rev-vdW-DF2 run on Al(CH3CH(CH2)CH3)3 adsorbed on Al/Sc-terminated Al3Sc(111) precovered with 10.3 Sc per nm², 2.03 nm² cell (remark: the surface itself rearranges) finished: minimum bond length from adsorbed-species aluminum to surface scandium = 2.77 Å, minimum bond length from adsorbed-species carbon to surface scandium = 2.31 Å, minimum bond length from adsorbed-species hydrogen to surface scandium = 2.17 Å, intramolecular Al–C bond length of the adsorbed species = 2.20 Å, length of the longest C-C bond within the adsorbed species = 1.54 Å